First-principles data

4H-SiC, molybdenum-for-carbon substitution, 4H, neutral Mo_C(h), relaxed off-center, Mo_i–V_C-like; PBEsol (partly with r2SCAN force constants) + T-matrix (remark: not checked against measurements; from a small supercell, whose images affect the defect strongly); resonant phonon-scattering frequency 4.9 THz